compound	space group	theory	interband ε_2 at 0.5 eV	interband ε_2 at 0.75 eV	interband ε_2 at 1 eV	interband ε_2 at 1.25 eV	interband ε_2 at 1.5 eV	interband ε_2 at 2 eV
ZrTa2Nb3	No. 123	DFT (r2SCAN)	113	59	27	18	16	13